Compound; Symmetry; Case; Method; Result
Ir₃NiZn₄; Im-3m; -; r2SCAN; "maximum local moment m_max 0.55 μB; μ_0M_s 0.07 T; absolute DOS spin polarization at EF 11 %; magnetic energy difference ΔE = E_other − EFM (lowest-energy other order) 9 meV per magnetic atom"
AlNaSi; P4/nmm; -; r2SCAN+rVV10; bulk modulus 46 GPa
Hf₇N₆Pt₂; P6₃/mmc; -; r2SCAN; magnetic moment per atom 0.00 Bohr magnetons per atom
Br₁₂LiRhSc₆; R-3; -; r2SCAN; bulk modulus 25 GPa
N₂SmZr; R-3m; -; PBEsol; bulk modulus 210 GPa
HfO₄Si; P2₁/c; -; r2SCAN; bulk modulus 197 GPa
CsRb₂SSe₃V; Pnma; -; r2SCAN+rVV10; ΔHf -1.33 eV atom⁻¹
Ti4AlGeSi6; P-1; (001) surface; r2SCAN; r2SCAN molecular adsorption energy of N₂ -0.69 eV
CrNa₆O₈; P2₁/m; -; HSE06; V/N 14.3 Å³/atom
BCHf₂; Cmcm; -; r2SCAN; "crystal density 12.28 g/cm^3; ΔE vs. competing phases 45 meV/atom; atomization energy per atom 7.57 eV atom⁻¹; DOS at the Fermi level 0.27 per eV per atom"
O₁₅Zr₈; Pmm2; -; r2SCAN; calculated VBM–CBM gap 1.39 eV
ordered Ta₀.₇₅Nb₀.₂₅; Fm-3m; -; r2SCAN+rVV10; "G 58 GPa; Young's modulus (Y) 159 GPa"